Simulation summary

Formula & Theory & Result \\
\hline
Pm-3m LaB6(111) on I41/amd Sn(101) & r2SCAN+rVV10 & work of separation 1.03 J/m^2; shortest interfacial contact distance 2.46 angstrom; work function difference (film minus the substrate) -0.20 eV \\
cubic zirconia(110)/magnesium germanium nitride (010) junction & r2SCAN+rVV10 & work of separation 1.76 J/m^2; shortest interfacial contact distance 1.86 angstrom; interface dipole Δ -1.51 eV \\